harmonic transition-state theory on r2SCAN+rVV10//rev-vdW-DF2 gives the reaction AlH(Cp)* → Al(Cp)* + H* on Al/Ru-terminated RuAl(110) (remark: the same calculation in rev-vdW-DF2 missed its lab check on barriers; an adsorbate's ring lies on the surface, and has nearly left its metal; the slab's lower magnetic state isn't used) a log10 k_fwd (s⁻¹) at 200 °C of 12.0, a log10 k_fwd (s⁻¹) at 300 °C of 12.2 and a log10 k_fwd (s⁻¹) at 400 °C of 12.4.
HSE06 on r2SCAN geometries gives an H atom (neighbours In at 1.93 Å (which has 5 O), In at 1.96 Å (5 O); nearest O at 2.72 and 2.72 Å) at an O vacancy holding one H (charge +1; as H on metal; the missing O was bonded to 3 In; nearest metals In at 1.9 Å, In at 2.3 Å, In at 2.6 Å, Zn at 3.3 Å and Zn at 3.3 Å) in amorphous In-Zn mixed oxide with a molar In-to-Zn ratio of 1:1 (remark: such values missed their lab check, which had only other elements; a learned potential made the glass; includes a lasting rearrangement of the glass) a C_Q(²H) of 0.061 MHz and a quadrupole asymmetry parameter η of 0.05.
r2SCAN gives diffusion of phosphorus along the Σ5 (310)[001] symmetrical tilt grain boundary in body-centered cubic molybdenum (remark: this method missed its lab check) a phosphorus interstitial or interstitialcy migration barrier in the [001] direction of 1.83 eV and a phosphorus interstitial or interstitialcy migration barrier in the [1-30] direction of 1.83 eV.
PBEsol on HSE06 geometries predicts that an O vacancy with 2 N in place of 2 O beside it (charge +2; 0.6 Å into the amorphous Al2O3 from the interface; nearest its centre are N at 0.5 Å, N at 1.1 Å and Al at 1.8 Å) in a stack of all-amorphous Al2O3-on-InGaZnO4 stack (remark: atoms' shifts narrowly missed their lab check; one small model of the interface; includes a wider rearrangement of the stack; an unsure alignment; atoms move off their sites) has a defect-induced O 1s core-level binding energy shift (initial-state approximation, single atom at 3.5 Å from the defect centre, 3rd highest in value of 3 groups there) of 0.01 eV, a defect-induced O 1s XPS binding energy shift in the initial-state approximation for an atom located 3.5 Å from the center of the defect, ranked 2nd of the 3 types there in descending order of value of 0.26 eV, an initial-state O 1s core-level shift (CLS) in binding energy due to the defect for a single atom at 3.5 Å from its centre (highest in value of 3 inequivalent sites there) of 0.36 eV, an O 1s ΔBE due to the defect (initial state, single atom, r = 3.6 Å from the defect centre) of 0.59 eV, an O 1s ΔBE due to the defect (initial state, single atom, r = 3.7 Å from the defect centre) of 0.49 eV and an O 1s ΔBE due to the defect (initial state, single atom, r = 4.0 Å from the defect centre) of 0.40 eV.
HISS predicts that the Si-H pair (Si(Al)–H(i)) in alpha-alumina (net spin 1 μB at charge +1 and 0 μB at charge 0, in a metastable form at charge +1) (remark: one charge is never the lowest (negative U); this method missed its lab check) has a charge-state transition level (+1/0) referenced to the VBM of 4.67 eV and a charge-state transition level (+1/0) under the CBM of 4.78 eV.
r2SCAN predicts that a Ga atom (with a share of the trapped electrons; neighbours O at 1.90, 1.91 and 1.92 Å; H at 2.17 Å; nearest metal Ga at 2.38 Å; 1.44 Å from the defect) at an O vacancy holding one H (charge -1; as H on metal; the missing O was bonded to 1 In and 2 Ga; nearest metals Ga at 1.4 Å, Ga at 1.6 Å, In at 2.4 Å, Ga at 2.8 Å and Ga at 3.4 Å) in amorphous In-Ga mixed oxide with a molar In-to-Ga ratio of 1:5 (remark: such values missed their lab check; a learned potential made the glass; metals trap two of the electrons, and in HSE06 such forms are almost never as stable as charge +1) has a gallium-71 quadrupolar coupling C_Q of -27.5 MHz and a quadrupole asymmetry parameter η of 0.32.
rev-vdW-DF2 gives the reaction 2 Al(CH3)3(g) + WO2Cl2(g) → W(s) + 2 AlCl(g) + 2 CO(g) + 3 H2(g) + 4 CH3(g) (remark: this method missed its lab check, putting depositions too far uphill) a ΔE_rxn (electronic) of 12.89 eV, a ΔrG at 200 °C, pi = 1 bar for every gas of 6.96 eV, a ΔrG at 300 °C, pi = 1 bar for every gas of 5.93 eV and a ΔrG at 400 °C, pi = 1 bar for every gas of 4.90 eV.
ωB97M-V/SMD//B3LYP-D4 predicts that the wet-etch step in which aqueous HF2⁻ breaks the Ga-O bond of the Ga2O3 cluster model GaCl2(H2O)-OGa(OH)2(H2O) (3 further explicit waters, etchant at 1 mol/L, a path on which the metal first binds the new group) (remark: this method missed its lab check; the change with temperature is unreliable; another path, with a much lower barrier, may be taken instead; the metal has fewer neighbors than in many solids, so may react far more easily than its film; the metal may hold too few waters; ωB97M-V's barriers on metals are below measured ones; forms with a further bridge, which can be much lower, were left out) has a Gibbs free energy barrier at 80 °C (largest rise from the reactants or any preceding minimum) of 30.7 kJ/mol and a lg(k/s⁻¹) per bond from Eyring theory at 80 °C and c(etchant) = 1 mol/L of 8.3.